Simulation summary

[DFT (PBEsol)] Ga2Al2N3As (Cm), As_Ga^{0} center (site 3 of 4), 32-atom simulation cell (remark: doubtful: it relaxed to a cell whose proportions differ from the given one's by over 8%): density of states within about 0.4 eV of the Fermi level = 0.074 states/eV per atom
[vdW-DF] Ni6AuIn4Bi intermetallic (P-6m2): density of states within about 0.4 eV of the Fermi level = 0.569 states/eV per atom
[DFT (PBEsol)] A15 Cr3Ge, Pd_Ge center, 12.5% Pd substitution: density of states within about 0.4 eV of the Fermi level = 0.761 states/eV per atom
[DFT-LDA] lanthanum oxide La2O (P4/mmm): density of states within about 0.4 eV of the Fermi level = 0.847 states/eV per atom
[DFT-LDA] In2Ga2N3As (R3m), Zn_In center (4-fold site), 1-in-8 replacement: density of states within about 0.4 eV of the Fermi level = 0.068 states/eV per atom
[BEEF-vdW] Rh4CuZn3 (I4/mmm): density of states within about 0.4 eV of the Fermi level = 1.098 states/eV per atom
[rev-vdW-DF2] scandium platinum phosphide ScPt5P (P4/mmm): density of states within about 0.4 eV of the Fermi level = 0.239 states/eV per atom
[rVV10] W3VS6Se2 (Imm2), P substituting for S (next to 3 W), 1 in 12: density of states within about 0.4 eV of the Fermi level = 0.474 states/eV per atom
[vdW-DF-cx] Hf2Zr5MoC4N4 (Cm), distant dopant pair: density of states within about 0.4 eV of the Fermi level = 0.281 states/eV per atom
[hybrid DFT (HSE06)] Y5Rh2Ag intermetallic (Fmmm), Mg_Ag center, 1-in-4 replacement: density of states within about 0.4 eV of the Fermi level = 0.720 states/eV per atom
[hybrid DFT (HSE06)] BaCaZn2Ga2 (P-3m1): density of states within about 0.4 eV of the Fermi level = 0.392 states/eV per atom
[DFT (r2SCAN)] VInGa3 intermetallic (R-3m): density of states within about 0.4 eV of the Fermi level = 0.533 states/eV per atom, spin polarisation near the Fermi level = -26.07 %, largest spin moment on one atom = 0.754 μB, energy of mixing from VGa4 and VIn4 in the Im-3m structure = 10.49 meV/atom